Crystal & Case & Theory & Remark & Vibrational frequency in the harmonic approximation [cm⁻¹] \\
\hline
α-cristobalite SiO2(101) with 4.9 single silanols per nm² & band of the Hf-N stretch of N bonded to two C and Hf (mixed with the skeletal bend at N bonded to two C and Hf; symmetric N-C stretch of CH3 bonded to N; one mode per cell) at the reacting site before the step O-Hf(C5H5)(NMe2)(OH)* + H2O → O-Hf(C5H5)(OH)2* + HNMe2 (earlier: HfCp(NMe2)3 binds at O-H and loses NMe2 as HNMe2, then H2O replaces the grafted group's NMe2 with OH, releasing HNMe2), 1.6 nm² cell & DFT-PBEsol & such values missed their lab check in r2SCAN+rVV10 & 530 \\